Rb6OCl4 (R-3c) / r²SCAN+rVV10 / bulk modulus B0: 17 GPa
MgGeSe2 (P-3m1, No. 164) / r²SCAN / bulk modulus B0: 64 GPa
C7H6Cl2N2S (P-1, No. 2) / r²SCAN+rVV10 / bulk modulus B0: 14 GPa
Cs2Al2As2O7 (Imm2, No. 44) / r²SCAN / bulk modulus B0: 52 GPa
Sr3Mg2Cu2Sb4 (P-3m1) / r²SCAN+rVV10 / bulk modulus B0: 49 GPa
AlCr2Se4 (Fd-3m) / r²SCAN / bulk modulus B0: 75 GPa
MgRh4In3 (I4/mmm, No. 139) / r²SCAN / bulk modulus B0: 162 GPa
Y5Sn2Sb2 (Cmce, No. 64) / r²SCAN+rVV10 / bulk modulus B0: 66 GPa
InHfIrO6 (P42nm, No. 102) / r²SCAN / bulk modulus B0: 218 GPa
Ba8AgAu3 (R-3m, No. 166) / r²SCAN+rVV10 / bulk modulus B0: 12 GPa
CuTiO3 (P-1, No. 2) / r²SCAN / bulk modulus B0: 129 GPa
CaYIn4O8 (R3m, No. 160) / r²SCAN / bulk modulus B0: 132 GPa
Y4SbAs3 (Cmmm) / r²SCAN+rVV10 / bulk modulus B0: 78 GPa
Ni2Ge(BO3)2 (R-3) / r²SCAN+U+rVV10 / bulk modulus B0: 138 GPa
BiNiO3 (R3, No. 146) / r²SCAN+U / bulk modulus B0: 137 GPa
La2Co2SnGeC (Cm, No. 8) / r²SCAN / bulk modulus B0: 85 GPa